tetragonal GeO8Sn3 (P-4m2, No. 115), pressurized to 2.5 GPa by HSE12s -> computed smallest direct gap 4.345 eV
triclinic BeCsI5Mg (P1, No. 1) by DFT (PBEsol) (remark: without LO-TO splitting) -> maximum zone-center phonon frequency (no LO-TO splitting) 482 1/cm
rhombohedral InNaS2 (R3m, No. 160), same cell size and shape as NaScS2 by AM05 -> computed band gap 1.78 eV; vs observed: unstrained InNaS2 (R-3m): band gap = 2.3 eV
cubic AuLiMgZr (F-43m, No. 216) by MS2 -> computed smallest direct gap 0.306 eV
tetragonal Mo7Ti (P4/mmm, No. 123) by HISS -> computed band gap 0.00 eV
Ba2Mg2As2O (I4/mmm) by LAK (remark: doubtful: it includes the strain energy of another functional's geometry) -> enthalpy of formation -1.52 eV per atom
monoclinic MgSe3Zn2 (Cm, No. 8) by DFT (r2SCAN) -> average electron effective mass 0.15 mₑ
tetragonal AgCuSi2Y (I-4m2, No. 119) by PET-OMAD-S (machine-learned potential) -> atomic volume 16.6 Å3/atom
monoclinic Pb2Rb2STe2 (C2/m, No. 12) by MACE-MPA-0 (machine-learned potential) -> atomic volume 43.4 Å3/atom
trigonal As3Ga8P4Sb (P3m1, No. 156) by GFN1-xTB (tight binding) -> K0 63 GPa
triclinic Ca4N4Sn (P-1, No. 2) by TASK -> computed smallest direct gap 2.606 eV
monoclinic AgCuN2 (C2/m, No. 12) by AM05 -> density of electronic states g(E) within roughly 0.2 eV on either side of the Fermi level 0.528 states/eV per atom, mean carrier speed at the Fermi energy 3.433 10⁵ m/s
Zr2N2O (I4/mmm) by PET-OMAD-S (machine-learned potential) -> second-order elastic constant C44 17.27 GPa, Poisson's ratio νH in the Hill approximation 0.384, longitudinal wave velocity of the polycrystalline aggregate 6.884 km/s, transverse acoustic velocity vT in polycrystalline form 2.988 km/s, Debye temperature derived from elastic moduli 387.1 K
V2Pb (I4/mmm) by PET-OMat-S (machine-learned potential) -> enthalpy of formation 0.29 eV per atom
trigonal AgAl3Ti (P3m1, No. 156) by DFT (r2SCAN) -> density of electronic states g(E) within roughly 0.2 eV on either side of the Fermi level 0.588 states/eV per atom, intraband plasma frequency ωp (isotropic average) 4.485 eV, unscreened plasma energy in the basal plane 3.902 eV, free-carrier plasma energy in the c direction 5.469 eV, ρ0λ averaged over transport directions 12.26 10⁻¹⁶ Ω m², bulk resistivity × MFP, basal plane 15.74 10⁻¹⁶ Ω m²
trigonal MgScTi (P3m1, No. 156) by HSE12 -> second-order elastic constant C13 12.59 GPa, second-order elastic constant C33 164.4 GPa, second-order elastic constant C44 37.46 GPa, Poisson's ratio νH in the Hill approximation 0.221, longitudinal wave velocity of the polycrystalline aggregate 6.376 km/s, transverse acoustic velocity vT in polycrystalline form 3.814 km/s
tetragonal As4GeMg2Pb (I-4, No. 82) by hybrid DFT (HSE06) -> computed band gap 0.93 eV
Cs2WO2S2 (C2/c), -2.25% biaxial strain in the (001) plane by DFT (PBEsol) -> static dielectric constant 6.1
Hf2CuAs4 (P-4m2) by DFT (r2SCAN) -> enthalpy of formation -0.68 eV per atom
trigonal GeSi (P3m1, No. 156), (0001) in-plane biaxial strain of +3% by DFT (r2SCAN) -> lattice strain perpendicular to the (0001) planes -0.843 %
triclinic Ba2SSeTe2 (P1, No. 1), (001) biaxial strain, ε∥ = +2.4%, ε⊥ = 0 by vdW-DF -> computed smallest direct gap 0.573 eV
monoclinic CaO6V2 (C2/m, No. 12) by hybrid DFT (HSE06) -> computed band gap 4.44 eV
tetragonal PbS5Sr4 (I4/mmm, No. 139) by DFT (r2SCAN) -> average electron effective mass 0.24 mₑ
rhombohedral Hg3Mg2S4Te (R3m, No. 160) by DFT (PBEsol) -> computed band gap 0.00 eV